First-principles data

formula; system; theory; remark; ionization potential (IP) [eV]
SnS2; ultrathin sheet, two layers, parallel, S over S; PBEsol+D3(BJ); -; 7.05
MoS2; sheet, two layers, turned 180°, S over a hollow; optB88-vdW; -; 5.68
MoTe2; ultrathin sheet; r²SCAN; -; 5.01
GaSe; ultrathin sheet; LAK; -; 6.17
InGaS2; ultrathin sheet, two layers, parallel, S over Ga; r2SCAN+D3(BJ); doubtful; 5.92
Bi2SeTe2; ultrathin sheet; revPBE+D3(BJ); doubtful; 5.60
WS2; ultrathin sheet, two layers, parallel, S over S; r2SCAN+rVV10+SOC; -; 5.68
ZrS2; ultrathin sheet, two layers, parallel, S over Zr; LDA; -; 6.51
InGaSe2; ultrathin sheet; PBE+D3(BJ); doubtful; 6.05
InGaSSe; ultrathin sheet, two layers, turned 180°, S over Se; PBE+D3(BJ); doubtful; 5.33